DFT results

[GGA-PBEsol] tetragonal Sc3Au2Zn intermetallic (P4/mmm): bulk modulus = 103 GPa
[PET-OMat-S (machine-learned potential)] SrMg2Zn2Ga2 (R-3m): E_form = -0.27 eV per atom
[GGA-PBEsol] orthorhombic W3MoC4 (tungsten molybdenum carbide) (Cmm2): bulk modulus = 400 GPa
[v2-sregTM] orthorhombic Rb2Na2TiTe4 (rubidium sodium titanium telluride) (C222) (remark: doubtful): CBM effective mass = 1.99 m0
[MACE-MPA-0+D3(BJ) (machine-learned potential)] Mo3S3Se2Te (Cm), -1.5% biaxial strain in the (001) plane (remark: without LO-TO splitting): highest phonon wavenumber at q = 0 (without LO–TO splitting) = 429 cm^-1
[GGA-PBEsol] trigonal CsNaMg2Sb2 (cesium sodium magnesium antimonide) (P-3m1): average volume per atom = 31.6 A^3/atom
[PET-MAD-S 1.6 (machine-learned potential)] tetragonal AuCu2S4Sb (I-42m), -1% uniaxial strain along [001] (remark: without LO-TO splitting): highest phonon wavenumber at q = 0 (without LO–TO splitting) = 322 cm^-1
[HSE06+D3(BJ)] Sr2AsPS6 (R3): CBM effective mass = 0.96 m0
[r²SCAN] rhombohedral In5N4P (R3m), at 20 GPa: lattice parameter along the a axis = 3.474 angstrom, lattice parameter c = 43.74 angstrom, density ρ = 7.202 g/cm^3, average distance from each atom to its closest neighbor = 2.116 angstrom, distance from phosphorus to the closest atom in its first coordination shell = 2.370 angstrom, longest P bond length in the first coordination shell = 2.420 angstrom
[r²SCAN] monoclinic Sr2CaPbS4 (strontium calcium lead sulfide) (P2/m): E_form = -2.02 eV per atom
[N12-SX] rhombohedral CdZnAl4O8 (cadmium zinc aluminum oxide) (R3m): theoretical minimum direct energy gap = 4.474 eV
[GGA-PBEsol] ZrTi2Co6Sn3 (Immm): average volume per atom = 14.0 A^3/atom
[SCAN] cubic Be2Zn intermetallic (Fd-3m): E_form = 0.01 eV per atom
[GGA-PBEsol] hexagonal CdO (cadmium oxide) (P6_3/m): Voigt–Reuss–Hill shear modulus = 12.69 GPa, Hill Young's modulus E_H = 36.17 GPa, elastic modulus C11 = 93.86 GPa, elastic modulus C12 = 65.18 GPa, elastic modulus C13 = 76.92 GPa, elastic modulus C33 = 114.0 GPa
[PET-OMat-S (machine-learned potential)] MoSi2-type PdTi2 (I4/mmm), -4.5% biaxial strain in the (100) plane: E_strain = 31.62 meV per atom, ⟨σ_∥⟩ (tension positive) = -6.559 GPa
[PET-OMat-S (machine-learned potential)] tetragonal Mg2CoPtSb2 (magnesium cobalt platinum antimonide) (P-4m2): average volume per atom = 20.0 A^3/atom